Calculated properties

MACE-MPA-0 (machine-learned potential) predicts that Fe2Pt3Ni3 [P4mm] (ε_[001] = -1%, uniaxial) has an energy relative to the unstrained structure of 0.728 meV per atom and a σ (uniaxial, tension positive) of -1.753 GPa.
DFT-PBEsol gives SnSi2Ge3 [Imm2] (-3% uniaxial strain along [010], other dimensions held) an energy relative to the unstrained structure of 9.796 meV per atom and a σ (uniaxial, tension positive) of -4.593 GPa.
DFT-PBEsol gives SiO2 [P6222] (+2% biaxial strain in the (0001) plane) an energy relative to the unstrained structure of 4.787 meV per atom and an average in-plane normal stress (+ tensile, − compressive) of 2.821 GPa.
DFT (r2SCAN) predicts that B1 AlN (-4.5% (110) biaxial strain) has an energy relative to the unstrained structure of 83.43 meV per atom and an average in-plane normal stress (+ tensile, − compressive) of -38.26 GPa.
GFN1-xTB (tight binding) gives InGaAlP3 [Cm] (ε_[010] = -1.5%, uniaxial) an energy relative to the unstrained structure of 1.539 meV per atom and a σ (uniaxial, tension positive) of -1.416 GPa.
rigid-ion Morse (force field) gives ilmenite-type MnGeO3 [R-3] (-3.6% strain along the [0001] axis, no transverse cell relaxation) an energy relative to the unstrained structure of 11.80 meV per atom and a σ (uniaxial, tension positive) of -10.28 GPa.
MACE-MPA-0 (machine-learned potential) gives La2YAl3O9 [Cmmm] (+2% biaxial strain in the (001) plane) an energy relative to the unstrained structure of 9.559 meV per atom and an average in-plane normal stress (+ tensile, − compressive) of 6.853 GPa.
DFT-PBE gives Cs4HgCdTe2 [R-3m] (+1% (0001) biaxial strain) an energy relative to the unstrained structure of 0.573 meV per atom and an average in-plane normal stress (+ tensile, − compressive) of 0.232 GPa.
PBE+D4 predicts that ordered In0.5Al0.5Sb [I-42d] (+3% (001) biaxial strain) has an energy relative to the unstrained structure of 11.40 meV per atom and an average in-plane normal stress (+ tensile, − compressive) of 1.828 GPa.
MACE-MPA-0 (machine-learned potential) gives ordered Hf0.25Ti0.75Si2 [Imm2] (strained +4.5% in shear between [001] and [010]) an energy relative to the unstrained structure of 9.608 meV per atom and a τ_shear of 4.613 GPa.
PET-MAD-S 1.6 (machine-learned potential) predicts that Au2CuSn3 [C2/m] (-2.4% (100) biaxial strain) has an energy relative to the unstrained structure of 9.673 meV per atom and an average in-plane normal stress (+ tensile, − compressive) of -3.100 GPa.
PET-OMAD-S (machine-learned potential) gives RuPt [P4/mmm] (+0.8% (001) biaxial strain) an energy relative to the unstrained structure of 2.644 meV per atom and an average in-plane normal stress (+ tensile, − compressive) of 3.695 GPa.
PBE+D4 gives a sheet of AlPN2 (-0.8% biaxial strain in its plane) an energy relative to the unstrained structure of 2.529 meV per atom and a mean in-plane stress (σ_xx + σ_yy)/2 (negative in compression) of -2.593 N/m.
DFT-PBE gives a nanosheet of ordered Sb2S1.5Se1.5 (in-plane ε_xx = ε_yy = +1%) an energy relative to the unstrained structure of 0.568 meV per atom and a mean in-plane stress (σ_xx + σ_yy)/2 (negative in compression) of 0.378 N/m.
DFT (r2SCAN) predicts that ZnTe [P6422] (+2.25% biaxial strain in the (0001) plane) has an energy relative to the unstrained structure of 6.476 meV per atom and an average in-plane normal stress (+ tensile, − compressive) of 1.958 GPa.
DFT-PBE gives SnPb2S3 [Immm] (+3% (001) biaxial strain) an energy relative to the unstrained structure of 14.39 meV per atom and an average in-plane normal stress (+ tensile, − compressive) of 2.760 GPa.
PET-OMAD-S (machine-learned potential) gives ordered SnS1.5Se0.5 [Imm2] (ε_[100] = -1.2%, uniaxial) an energy relative to the unstrained structure of 0.845 meV per atom and a σ (uniaxial, tension positive) of -0.918 GPa.
PET-OMat-S (machine-learned potential) predicts that CoNiAl2 [P21] (-3% strain along the [100] axis, no transverse cell relaxation) has an energy relative to the unstrained structure of 9.697 meV per atom and a σ (uniaxial, tension positive) of -8.765 GPa.
SevenNet-l3i5+D3(BJ) (machine-learned potential) predicts that ScInAlN3 [Imm2] (+2.4% uniaxial strain along [001]) has an energy relative to the unstrained structure of 5.430 meV per atom and a σ (uniaxial, tension positive) of 6.575 GPa.
PET-OMat-S (machine-learned potential) predicts that monoclinic CoGe [C2/m] (-2.4% (001) biaxial strain) has an energy relative to the unstrained structure of 13.92 meV per atom and an average in-plane normal stress (+ tensile, − compressive) of -7.121 GPa.
DFT-PBEsol predicts that CuAu-ordered AlGaN2 [P-4m2] (+2% biaxial strain in the (001) plane) has an energy relative to the unstrained structure of 6.844 meV per atom and an average in-plane normal stress (+ tensile, − compressive) of 4.884 GPa.
DFT (LDA) predicts that NbS2Cl2 [C2/m] (-2.4% strain along the [100] axis, no transverse cell relaxation) has an energy relative to the unstrained structure of 3.423 meV per atom and a σ (uniaxial, tension positive) of -2.373 GPa.
DFT-PBEsol gives YSc4InN6 [Cm] (-4.5% uniaxial strain along [010], other dimensions held) (remark: doubtful: two programs disagree under PBEsol) an energy relative to the unstrained structure of 33.12 meV per atom.
PET-MAD-S 1.6 (machine-learned potential) gives ordered SnS1.75Se0.25 [R3m] (-0.8% (10-10) biaxial strain) an energy relative to the unstrained structure of 0.945 meV per atom and an average in-plane normal stress (+ tensile, − compressive) of -0.793 GPa.